Calculated properties

We ran r²SCAN+U, with Pr³⁺ and U = 5 eV on tetragonal KNaNbO5Pr (P4/nmm, no. 129) (U: 5, valence: 3) and found that its position of the highest occupied 4f level (r2SCAN+U) is -1.2 eV and its r2SCAN+U energy of the lowest unoccupied 4f state is 4.7 eV.
We ran r²SCAN+U, with Gd³⁺ and U = 5 eV on GdAlO3 perovskite (Pnma) (U: 5, valence: 3) and found that its position of the highest occupied 4f level (r2SCAN+U) is -4.8 eV and its r2SCAN+U energy of the lowest unoccupied 4f state is 7.0 eV.